Computed values

- Sc3CuGe3 (C2/m), (10-1) surface: r²SCAN+rVV10 E_vac − EF 3.57 eV
- Y2Co3Al (R-3m): r²SCAN modulus of rigidity 38 GPa, elastic modulus 102 GPa